{"formula": "CaBe2As2", "sg": "P-3m1", "case": "-2% uniaxial strain along [0001]", "xc": "r²SCAN", "remark": "without LO-TO splitting", "ω_max(Γ) [1/cm]": 492}
{"formula": "TlGeN2", "sg": "P63/mmc", "xc": "MACE-MPA-0 (machine-learned potential)", "remark": "without LO-TO splitting", "ω_max(Γ) [1/cm]": 762}